Computed values

| Compound | System | Theory | Remark | Result |
|---|---|---|---|---|
| amorphous oxide with a metal composition of In:Ga:Zn = 4:2:3 | O atom (bonded to 1 In, 1 Ga and 1 Zn at 1.83 to 2.05 Å), defect-free, quenched sample 2 | LAK on r2SCAN geometries | such values missed their lab check; a learned potential made the glass | quadrupole coupling C_Q of ¹⁷O 3.73 MHz |
| underdense amorphous InGaZnO<sub>4</sub> of density 5.53 g/cm³ | O atom (bonded to 2 In and 1 Zn at 1.97 to 2.15 Å), defect-free, quenched sample 1 | HSE06 on r2SCAN geometries | such values missed their lab check; a learned potential made the glass | quadrupole coupling C_Q of ¹⁷O 5.91 MHz |
| a-In-Zn-O (cation ratio In:Zn = 1:1) | O atom (bonded to 3 In and 1 Zn at 2.03 to 2.41 Å), defect-free, quenched sample 1 | LAK on r2SCAN geometries | such values missed their lab check; a learned potential made the glass | quadrupole coupling C_Q of ¹⁷O 3.68 MHz |
| amorphous In-Ga-Zn oxide (In:Ga:Zn = 3:2:1) | O atom (bonded to 2 In and 1 Ga at 1.83 to 2.17 Å), defect-free, quenched sample 1 | HSE06 on r2SCAN geometries | such values missed their lab check; a learned potential made the glass | quadrupole coupling C_Q of ¹⁷O 5.25 MHz |
| a-In-Ga-O (cation ratio In:Ga = 2:1) | O atom (bonded to 3 In; 3.29 Å from the defect) at interstitial H (charge -1; as H on metal; nearest metals Ga at 1.5 Å, Ga at 2.6 Å, Ga at 2.9 Å, In at 2.9 Å and In at 3.3 Å) | LAK on r2SCAN geometries | such values missed their lab check; a learned potential made the glass; usually not the lowest form at this charge; includes a lasting rearrangement of the glass | quadrupole coupling C_Q of ¹⁷O 3.46 MHz |
| amorphous oxide with a metal composition of In:Ga:Zn = 2:2:1 | O atom (bonded to 1 In, 1 Ga and 2 Zn at 1.90 to 2.21 Å), defect-free, quenched sample 6 | HSE06 on r2SCAN geometries | such values missed their lab check; a learned potential made the glass | quadrupole coupling C_Q of ¹⁷O 3.02 MHz |
| a-Ga-Zn-O (cation ratio Ga:Zn = 1:1) | O atom (bonded to 1 Ga and 2 Zn at 1.81 to 1.92 Å), defect-free, quenched sample 2 | r²SCAN | such values missed their lab check; a learned potential made the glass; the sign means little, as η is near 1 | quadrupole coupling C_Q of ¹⁷O 4.44 MHz; field-gradient asymmetry η 0.92 |
| a-In-Ga-O (cation ratio In:Ga = 3:1) | O atom (neighbours Ga at 1.82 Å (which has 4 O), In at 2.08 Å (5 O), In at 2.13 Å (5 O); 2.39 Å from the defect) at an O vacancy (charge +2; the missing O was bonded to 4 In; nearest metals In at 2.4 Å, In at 2.5 Å, In at 2.6 Å, In at 3.1 Å and In at 3.2 Å) | r²SCAN | such values missed their lab check; a learned potential made the glass; includes a lasting rearrangement of the glass | quadrupole coupling C_Q of ¹⁷O 4.99 MHz; field-gradient asymmetry η 0.19 |
| amorphous oxide with a metal composition of In:Ga:Zn = 1:3:6 | O atom (neighbours Zn at 1.86 Å (which has 3 O), Ga at 1.89 Å (4 O), Zn at 1.95 Å (3 O), Zn at 2.17 Å (3 O); 2.7 Å from the defect) at an O vacancy (charge 0; the missing O was bonded to 1 Ga and 2 Zn; nearest metals Zn at 1.6 Å, Ga at 1.6 Å, Zn at 2.2 Å, Zn at 2.6 Å and Ga at 3.3 Å) | r²SCAN | such values missed their lab check; a learned potential made the glass | quadrupole coupling C_Q of ¹⁷O 2.68 MHz; field-gradient asymmetry η 0.88 |
| amorphous In-Ga-Zn oxide (In:Ga:Zn = 2:3:1) | O atom (bonded to 3 In and 1 Zn; 3.15 Å from the defect) at an O vacancy (charge 0; the missing O was bonded to 2 In, 1 Ga and 1 Zn; nearest metals Ga at 1.6 Å, In at 1.7 Å, Zn at 2.1 Å, In at 2.5 Å and In at 3.5 Å) | LAK on r2SCAN geometries | such values missed their lab check; a learned potential made the glass | quadrupole coupling C_Q of ¹⁷O 2.27 MHz |
| amorphous oxide with a metal composition of In:Ga:Zn = 1:1:4 | O atom (neighbours Ga at 1.90 Å (which has 4 O), Zn at 1.94 Å (4 O), Zn at 1.98 Å (3 O), Zn at 2.06 Å (4 O); 3.45 Å from the defect) at an O vacancy (charge 0; the missing O was bonded to 4 Zn; nearest metals Zn at 1.5 Å, Zn at 1.8 Å, Zn at 1.9 Å, Zn at 2.8 Å and Zn at 3.3 Å) | r²SCAN | such values missed their lab check; a learned potential made the glass | quadrupole coupling C_Q of ¹⁷O -1.22 MHz; field-gradient asymmetry η 0.38 |
| amorphous In-Ga-Zn oxide (In:Ga:Zn = 5:1:3) | O atom (bonded to 2 In and 1 Ga; to 3 In and 1 Zn without the defect; 1.88 Å from the defect) at interstitial H (charge -1; as a hydroxyl; nearest metals In at 2.5 Å, In at 2.6 Å, In at 2.6 Å, In at 2.7 Å and Zn at 3.4 Å) | LAK on r2SCAN geometries | such values missed their lab check; a learned potential made the glass; it may ionize in a larger cell; metals trap two of the electrons, and in HSE06 such forms are almost never as stable as charge +1; includes a lasting rearrangement of the glass | quadrupole coupling C_Q of ¹⁷O 4.44 MHz |
| a-In-Ga-O (cation ratio In:Ga = 1:1) | O atom (bonded to 2 In and 1 Ga; 2.93 Å from the defect) at interstitial H (charge -1; as a hydroxyl; nearest metals Ga at 2.3 Å, In at 2.5 Å, In at 2.7 Å, In at 2.7 Å and In at 2.9 Å) | HSE06 on r2SCAN geometries | such values missed their lab check; a learned potential made the glass; metals trap two of the electrons, and in HSE06 such forms are almost never as stable as charge +1 | quadrupole coupling C_Q of ¹⁷O 5.98 MHz |
| amorphous oxide with a metal composition of In:Ga:Zn = 3:1:1 | O atom (bonded to 4 In at 2.10 to 2.37 Å), defect-free, quenched sample 3 | LAK on r2SCAN geometries | such values missed their lab check; a learned potential made the glass | quadrupole coupling C_Q of ¹⁷O 1.76 MHz |
| amorphous oxide with a metal composition of In:Ga:Zn = 4:1:1 | O atom (bonded to 4 In; 3.56 Å from the defect) at an O vacancy (charge 0; the missing O was bonded to 2 In and 1 Ga; nearest metals In at 1.6 Å, In at 1.8 Å, Ga at 2.8 Å, In at 3.2 Å and In at 3.9 Å) | LAK on r2SCAN geometries | such values missed their lab check; a learned potential made the glass; includes a lasting rearrangement of the glass | quadrupole coupling C_Q of ¹⁷O -2.54 MHz |
| amorphous oxide with a metal composition of In:Ga:Zn = 1:1:2 | O atom (bonded to 1 In and 3 Zn; to 1 In, 1 Ga and 2 Zn without the defect; 2.63 Å from the defect) at an O vacancy holding one H (charge -1; as H on metal; the missing O was bonded to 1 In, 1 Ga and 2 Zn; nearest metals Zn at 2.0 Å, Ga at 2.0 Å, In at 2.1 Å, Zn at 2.3 Å and Zn at 3.4 Å) | HSE06 on r2SCAN geometries | such values missed their lab check; a learned potential made the glass; it may ionize in a larger cell; metals trap two of the electrons, and in HSE06 such forms are almost never as stable as charge +1 | quadrupole coupling C_Q of ¹⁷O -1.71 MHz |
| a-In-Zn-O (cation ratio In:Zn = 1:5) | O atom (bonded to 1 In and 3 Zn; 3.83 Å from the defect) at interstitial H (charge +1; as a hydroxyl; nearest metals Zn at 2.4 Å, Zn at 2.5 Å, Zn at 2.5 Å, Zn at 2.6 Å and Zn at 2.7 Å) | LAK on r2SCAN geometries | such values missed their lab check; a learned potential made the glass; includes a lasting rearrangement of the glass | quadrupole coupling C_Q of ¹⁷O 1.44 MHz |
| a-In-Ga-O (cation ratio In:Ga = 1:5) | O atom (bonded to 1 In and 2 Ga; 3.58 Å from the defect) at an O vacancy holding one H (charge +1; as H on metal; the missing O was bonded to 3 Ga; nearest metals Ga at 1.9 Å, Ga at 2.1 Å, Ga at 2.3 Å, In at 3.0 Å and Ga at 3.4 Å) | r²SCAN | such values missed their lab check; a learned potential made the glass | quadrupole coupling C_Q of ¹⁷O 4.79 MHz; field-gradient asymmetry η 0.81 |
| a-In-Zn-O (cation ratio In:Zn = 2:1) | O atom (bonded to 4 In; 3.63 Å from the defect) at an O vacancy holding one H (charge -1; as H on metal; the missing O was bonded to 3 In and 1 Zn; nearest metals Zn at 1.8 Å, In at 1.8 Å, In at 2.2 Å, Zn at 2.9 Å and In at 3.2 Å) | LAK on r2SCAN geometries | such values missed their lab check; a learned potential made the glass; it may ionize in a larger cell; metals trap two of the electrons, and in HSE06 such forms are almost never as stable as charge +1 | quadrupole coupling C_Q of ¹⁷O -1.42 MHz |
| a-Ga-Zn-O (cation ratio Ga:Zn = 1:5) | O atom (bonded to 4 Zn; 2.87 Å from the defect) at an O vacancy (charge 0; the missing O was bonded to 4 Zn; nearest metals Zn at 1.5 Å, Zn at 1.7 Å, Zn at 2.0 Å, Zn at 2.1 Å and Zn at 2.8 Å) | HSE06 on r2SCAN geometries | such values missed their lab check; a learned potential made the glass | quadrupole coupling C_Q of ¹⁷O 1.78 MHz |
| amorphous oxide with a metal composition of In:Ga:Zn = 2:1:1 | O atom (bonded to 3 In; 3.05 Å from the defect) at interstitial H (charge +1; as a hydroxyl; nearest metals Ga at 2.5 Å, In at 2.6 Å, In at 2.6 Å, Zn at 2.8 Å and In at 2.9 Å) | r²SCAN | such values missed their lab check; a learned potential made the glass; the sign means little, as η is near 1 | quadrupole coupling C_Q of ¹⁷O 3.68 MHz; field-gradient asymmetry η 0.97 |
| amorphous oxide with a metal composition of In:Ga:Zn = 3:1:2 | O atom (bonded to 2 In, 1 Ga and 1 Zn at 1.90 to 2.31 Å), defect-free, quenched sample 5 | r²SCAN | such values missed their lab check; a learned potential made the glass | quadrupole coupling C_Q of ¹⁷O -3.22 MHz; field-gradient asymmetry η 0.89 |
| amorphous oxide with a metal composition of In:Ga:Zn = 1:2:1 | O atom (bonded to 2 Ga and 1 Zn at 1.84 to 1.98 Å), defect-free, quenched sample 4 | r2SCAN with semicore states | such values missed their lab check; a learned potential made the glass | quadrupole coupling C_Q of ¹⁷O 5.32 MHz |
| amorphous In<sub>2</sub>O<sub>3</sub> | O atom (bonded to 4 In; 2.53 Å from the defect) at an O vacancy (charge 0; the missing O was bonded to 4 In; nearest metals In at 2.0 Å, In at 2.0 Å, In at 2.4 Å, In at 2.7 Å and In at 4.0 Å) | r²SCAN | such values missed their lab check; a learned potential made the glass; it may ionize in a larger cell | quadrupole coupling C_Q of ¹⁷O 1.12 MHz; field-gradient asymmetry η 0.83 |